Calculated properties

PBE0@PBE run on MgBe3O4 (Cm), (010) surface, 4.3 Å film finished: CBM depth below vacuum = 1.5 eV
PBE+D3(BJ) run on Hf2SeS3 (Cm) (remark: doubtful) finished: electron effective mass = 0.51 m₀